[PBEsol+DMFT] CoNi12Cu3 (space group P4/mmm): largest screened d-shell local moment in the paramagnetic phase = 1.295 Bohr magnetons, maximum instantaneous local moment of a d shell = 1.738 Bohr magnetons, effective mass enhancement = 2.468